Mn substituting for Ru at the coincidence interface of RuAl(110) with O-terminated α-quartz SiO2(0001), one solute atom per 1.26 nm², matched at 10:6 surface cells, rotated by 0°, SiO2 strained by 1.1% and -1% by RPBE (remark: not checked against measurements; an idealized interface, with no sites tried inside the SiO2; the partner has distorted; the host has moments that may be an artifact; the interface was relaxed in a higher electronic state) => segregation energy at the most stable site, relative to a substitutional site in bulk RuAl (negative = favorable segregation) -1.17 eV